DFT results

Si(100)-(2×1), with one H on each dimer atom, etch step (*Si)2(*SiH)SiH + HCl(g) → (*Si)(*SiH)SiHCl + *SiH (HCl breaking the Si-Si back bond; biaxially strained by +2%), 1.23 nm² cell by r2SCAN+rVV10 → zero-point vibrational energy (ZPVE) correction to the barrier height from the adsorbed state -0.05 eV, change in zero-point energy from the separated reactants to the transition state -0.02 eV, zero-point contribution to the adsorption energy of the reactant 0.03 eV, ZPE correction to the reaction energy (separated reactants → product) 0.07 eV
uncovered (0001) surface of beta-phase Si₃N₄, etch step *Si + *NH2 + HCl(g) → *Si-Cl + NH3(g) (HCl turning NH2 into NH3; once the site has reacted with 2 HCl), supercell cross-section 1.50 nm² by r2SCAN+rVV10 (remark: the surface is metastable, as it has a lower form) → zero-point vibrational energy (ZPVE) correction to the barrier height from the adsorbed state -0.04 eV, change in zero-point energy from the separated reactants to the transition state 0.04 eV, zero-point contribution to the adsorption energy of the reactant 0.08 eV, zero-point energy correction to the reaction energy from separated reactants to separated products 0.03 eV